DFT results

| Formula | Symmetry | Theory | Remark | Enthalpy of mixing ΔH$_{mix}$ from the I4mm end members BaAg$_{3}$In and BaCu$_{3}$In [meV/atom] |
|---|---|---|---|---|
| tetragonal AgBaCu$_{2}$In | I4mm | DFT-r2SCAN | doubtful: the cell and its end members may not have kept one structure | -1.446 |